Calculated properties

[r2SCAN meta-GGA] Rh10SnPb [C2/m], +2% uniaxial strain along [100], other dimensions held: lowest optical phonon at the zone centre (negative if imaginary) = 72.84 cm⁻¹